Simulation summary

Q: What does rev-vdW-DF2 give for an ordered monolayer of the carboxylic acid C7H6O2 (R-COOH → RCOO* + H*, R = phenyl, H* on a surface anion) on bare rutile GeO2(110) (2.8 molecules per nm², 1 per cell) (remark: this kind of calculation missed its lab check; sensitive to the slab's thickness; such tilts were far too large)?
A: The cant angle of the chains from the surface normal is 13 degrees.

Task: estimate the one-shot HSE06 on r2SCAN+rVV10 orbitals and geometries result for a free-standing (111)-cut slab of CaF₂-type CeO2 (Fm-3m) containing 6 cation planes (1×2 cell, bare, doped with 1 Hf for Ce per 102 Å² cell, dopants in the outermost cation layer) (remark: not checked against measurements; the k-mesh can miss a band edge).
Answer: ionization energy of the surface near the dopants 7.04 eV and ionization potential on the side away from the dopants 7.01 eV

Q: What does r2SCAN molecular dynamics give for one impact of a neutral 25 eV Ar atom on α-quartz SiO2(0001), 9.7 geminal silanols/nm², after OH → F exchange of 9.7 per nm² (incident along the normal, on a line that passes 1.19 Å from F 1.3 Å above the top and 1.39 Å from Si at the top, slab at 0 K, depths below the host's highest atom, negative above it) (remark: one trajectory, not a mean)?
A: The projectile kinetic energy at 1.2 fs is 25.01 eV, the projectile kinetic energy at 7.1 fs is 24.88 eV, the projectile kinetic energy at 13.1 fs is 23.77 eV, the projectile kinetic energy at 19.3 fs is 19.10 eV, the projectile kinetic energy at 20.7 fs is 17.92 eV and the projectile kinetic energy at 26.5 fs is 15.52 eV.

Q: What does r2SCAN+rVV10 give for a surface O atom (bonded to 3 Al; accepting an H bond from O; 2.9 Å below the adsorbate-free surface's top heavy atom) beside the adsorbed product of the step O-H* + TiCl4 → O-TiCl3* + HCl on a-Al2O3 (7.2 OH/nm²) (coverage 0.90 per nm²) (remark: one small patch, and a learned potential made the glass; the surface is metastable, as it has a lower form; the product may have lower forms)?
A: The smallest bonded O–Al distance is 1.79 angstrom, the longest O–Al bond length is 1.94 angstrom and the H-bond distance as acceptor, measured to the H on the donor O is 1.56 angstrom.

Q: What does GGA-PBEsol give for the band of the rock of CH3 bonded to Si (the 3rd highest in wavenumber of 3 such; one mode per cell) at the reacting site after the step SiMe3(NMe2) → SiMe3* + NMe2* on clean Cu(111) (0.9 nm² cell) (remark: such values missed their lab check in r2SCAN+rVV10; the product may have lower forms)?
A: The harmonic frequency is 657 cm-1.

Q: What does r2SCAN+rVV10 give for Se-doped monoclinic Hf0.5Zr0.5O2 (P21/c) with Se on 6.25% of anion sites (stress-free, one quasi-random Hf16Zr16O60Se4 cell)?
A: The ECN of Se is 4.3 and the d_mean(Se), bond length is 2.705 angstrom.

Q: What does r2SCAN meta-GGA give for the (0001) surface of MoP (space group P-6m2) (WC-type structure, 15.9 Å slab, cut between atomic planes 1.59 Å apart, with P outermost on one side and Mo on the other, reconstructed in a cell of 6.47 × 6.47 Å at 60°, on the side cut with Mo outermost, for the P atom 2.09 Å below the outermost atom)?
A: The q_Bader is -1.06 e and the shortest P-Mo interatomic distance is 2.32 angstrom.

Task: estimate the r2SCAN meta-GGA result for an excess nitrogen atom in a-Mo2C (mean over cells) (remark: not checked against measurements; a saddle's energy may be too low, if the glass itself settled; a most stable site has a host atom moved to another place, and a lower one may have been missed; a cell of the glass isn't fully settled; the settled glass's own saddles weren't calculated, which makes the barrier unsure; a learned potential made the glass).
Answer: zero-point energy correction to the activation energy for diffusion -0.02 eV

Q: What does HSE06 ΔSCF on r2SCAN+rVV10 geometries give for an Al atom (in C6H19AlN3; bonded to 3 N, and to O of the surface) of reacted Al(NMe2)3 (turned into C6H19AlN3 (with H from the slab, on Hf and O)) on a-HfO2 (6.7 OH/nm²) (coverage 0.84 per nm²) (remark: its lab check passed, but had no case like this; one small patch, and a learned potential made the glass; its calibration, in a metal, may not carry over; other products may be lower)?
A: The Al 2p3/2 binding energy (referenced to the vacuum level of the adsorbate-free surface, calibrated to one measured line) is 78.73 eV.

Task: estimate the detailed balance with unit sticking on rev-vdW-DF2 result for Al(N(CH3)2)2Cl/Al-terminated D0₂₃-ZrAl3(110) (remark: this method missed its lab check on binding energies).
Answer: common logarithm of the desorption rate coefficient k_des in s⁻¹ at 200 °C -11.4, common logarithm of the desorption rate coefficient k_des in s⁻¹ at 300 °C -5.9 and common logarithm of the desorption rate coefficient k_des in s⁻¹ at 400 °C -2.2

Task: estimate the r2SCAN+rVV10 result for the reaction Si-O + HCl → Si-Cl + H-O of one molecule with one Si-O bond in glassy SiO_x at x = 1.75 (Si40O70 structural model) (at one 1.64 Å bond picked for a low product, with the attacked Si bonded to 3 O and 1 Si, and the leaving O to 2 Si at an angle of 139° to the bond, in the product) (remark: the glass is a bond-switching model).
Answer: Bader charge on the attacked Si atom 2.15 e, Bader charge on the leaving O atom -1.47 e, Bader effective charge of the Cl atom originating from the molecule -0.76 e and Bader charge q(H) of the transferred atom 0.66 e

Task: estimate the r2SCAN meta-GGA result for Ru on Mo's site in Mo3Al (space group Pm-3n) (rich limits set by the pure elements or spontaneous vacancies, ignoring other compounds) (remark: not checked against measurements).
Answer: defect formation energy of dissolved Ru, Mo-rich chemical potentials, bulk Ru reference 0.14 eV and defect formation energy of dissolved Ru, Al-rich chemical potentials, bulk Ru reference -0.21 eV

Task: estimate the r2SCAN with HSE06 band edges result for the point defect Gd_Ba in tetragonal barium titanate (in the growth that favours it most, with chemical potentials relative to the elements of -1.69 eV for Gd and -1.16 eV for Ba) (remark: the perfect host is probably unstable at 0 K; the guest's 4f shell is frozen; not checked against measurements).
Answer: formation energy at the VBM for charge state +1 -3.13 eV and E_form (EF at midgap) -1.48 eV

Task: estimate the optB86b-vdW on r2SCAN geometries result for the point defect Fe_W in tungsten (space group Pm-3n, No. 223) (the lowest of the inequivalent sites).
Answer: Fe magnetic moment 1.49 Bohr magnetons

Q: What does DFT-LDA give for GaN (wurtzite), Zn content 6.25% and W content 2.08% of cation sites (stress-free, one quasi-random Ga44Zn3WN48 cell, uniform polarization reversal through the layered hexagonal structure) (remark: the same calculation in r2SCAN+rVV10 missed its lab check; real films switch at far lower fields)?
A: The intrinsic coercive field from the maximum slope of the switching path, forward is 35.5 MV/cm and the intrinsic switching field from the maximum slope of the energy path, backward is 36.6 MV/cm.

Task: estimate the r2SCAN meta-GGA result for vacancy-mediated silver diffusion in molybdenum monocarbide (space group P-6m2, No. 187) (on Mo's site, paired with a vacancy of Mo) (remark: not checked against measurements).
Answer: impurity–vacancy binding energy (positive if attractive) 1.00 eV